First-principles data

1. monoclinic MgHg₅S₆ (magnesium mercury sulfide) (C2): hybrid DFT (HSE06) calculated bandgap energy 2.66 eV
2. orthorhombic Zn₅BeSe₄Br₄ (P222): G0W0 with spin-orbit coupling calculated bandgap energy 3.28 eV
3. cubic hafnium dodecaboride (Fm3̄m): DFT (r2SCAN) calculated bandgap energy 0.00 eV
4. tetragonal TaV₃O₁₀ (tantalum vanadium oxide) (P4/n): hybrid DFT (HSE06) calculated bandgap energy 2.52 eV
5. orthorhombic PtGeS (Pca2₁): DD-RSH-CAM with spin-orbit coupling calculated bandgap energy 1.22 eV
6. orthorhombic Ti₃O₃F₆·H₂O (Cmm2): r2SCANh calculated bandgap energy 3.82 eV
7. LiInSeS (R3m): r2SCAN+rVV10 calculated bandgap energy 1.48 eV
8. Rb2BaPdV2O8 (P-1): hybrid DFT (HSE06) calculated bandgap energy 3.47 eV